| Formula | Symmetry | Functional | Result |
|---|---|---|---|
| NaCdAlCl₆ | P312, No. 149 | r²SCAN+rVV10 | Cd 4d orbital occupancy per atom 10; centroid of the occupied Cd 4d PDOS (E_VBM = 0) -6.42 eV; Al 3p orbital occupancy per atom 1.5; Cl 3p orbital occupancy per atom 5.6; centroid of the occupied Cl 3p PDOS (E_VBM = 0) -1.53 eV |
| CrPd₃Cu₂ | Cmmm, No. 65 | r²SCAN | electric field gradient (EFG) Vzz at chromium nuclei 0.88 ×10²¹ V/m²; EFG asymmetry parameter η at the Cr site 0.21; magnitude of e²qQ/h at the Cr site 3.19 MHz; highest ν_NQR(Cr) 1.61 MHz |
| Cu₂Au₆Ge | C2/m, No. 12 | r²SCAN | first-neighbor distance r(Cu–Cu) 2.56 Å; distance between the nearest gold and germanium atoms 2.69 Å; distance between the nearest copper and gold atoms 2.71 Å |
| C₄H₁₀DyN₃O₁₂ | P-1, No. 2 | r²SCAN+rVV10 | compression modulus 25 GPa |
| EuMgNiH₄ | P2₁3, No. 198 | r²SCAN | Eu 5d orbital occupancy per atom 1.6; centroid of the occupied Eu 5d PDOS (E_VBM = 0) -4.18 eV; Eu 4f orbital occupancy per atom 6.9; centroid of the occupied Eu 4f PDOS (E_VBM = 0) -0.14 eV; Ni 3d orbital occupancy per atom 9.1; centroid of the occupied Ni 3d PDOS (E_VBM = 0) -2.33 eV |
| Sr₃CeNp₂N₆ | C2/m, No. 12 | r²SCAN | distance between the nearest neptunium and nitrogen atoms 2.39 Å; distance between the nearest cerium and nitrogen atoms 2.44 Å; distance between the nearest strontium and nitrogen atoms 2.71 Å |
| InSnSe₂ | R-3m, No. 166 | r²SCAN+rVV10 | interband imaginary permittivity ε″ at 0.5 eV 0.75; interband imaginary permittivity ε″ at 0.75 eV 10; interband imaginary permittivity ε″ at 1 eV 19; interband imaginary permittivity ε″ at 1.25 eV 6.5; interband imaginary permittivity ε″ at 1.5 eV 5.6; interband imaginary permittivity ε″ at 2 eV 19 |
| GeB2O3F2 | P31m | r²SCAN+rVV10 | average Bader volume of Ge 15.7 Å3; average Bader volume of B 1.1 Å3; average Bader volume of O 11.8 Å3; average Bader volume of F 11.8 Å3 |
| Y₂Pd₂Sn | C2/c, No. 15 | r²SCAN | plasma frequency 2.18 eV; RMS Fermi velocity 3.13 ×10⁵ m/s; electrical resistivity times electron MFP 35.7 ×10⁻¹⁶ Ω m²; minimum plasma frequency 1.80 eV; max. plasma freq. 2.65 eV; resistivity–mean free path product along the best axis 25.4 ×10⁻¹⁶ Ω m² |
| Ti₄V₂In₃N₃ | C2/c, No. 15 | r²SCAN | Ti 3d orbital occupancy per atom 2.7; occupied Ti 3d band center relative to the Fermi level -2.64 eV; V 3d orbital occupancy per atom 3.8; occupied V 3d band center relative to the Fermi level -2.16 eV; In 5s orbital occupancy per atom 1.1; occupied In 5s band center relative to the Fermi level -6.10 eV |
| VPd14Pt | P4/mmm | r²SCAN | cell volume per atom 14.9 Å^3/atom |
| NpFeCoP₂ | I-4m2, No. 119 | r²SCAN | ΔEf -0.86 eV/atom |
| L12 Pt₃Zn | - | r²SCAN | C11 295 GPa; C12 206 GPa; C44 99.7 GPa |
| Hf₆Ru₇Ga₁₆ | Fm-3m, No. 225 | r²SCAN | Hf 5d partial density of states at the Fermi level per eV per Hf atom 0.77; Ru 4d partial density of states at the Fermi level per eV per Ru atom 0.60; Ga 4s partial density of states at the Fermi level per eV per Ga atom 0.047; Ga 4p partial density of states at the Fermi level per eV per Ga atom 0.17 |
| Rb₂SnSeS₂ | C2/m, No. 12 | r²SCAN+rVV10 | density-of-states mass of conduction electrons 0.44 m0; effective DOS Nc (T = 300 K) 7.4e+18 cm^-3; E_CB2 − E_CB1 0.21 eV; hole eff. mass 2.1 m0; mh* (DOS) 2.6 m0; Nv at 300 K 1.1e+20 cm^-3 |
| Tl₃Pu₂Br₈ | C2/m, No. 12 | r²SCAN+U | Pu spin moment magnitude (with SOC) 5.03 Bohr magnetons; net spin magnetisation including spin-orbit coupling 10.73 μB per formula unit |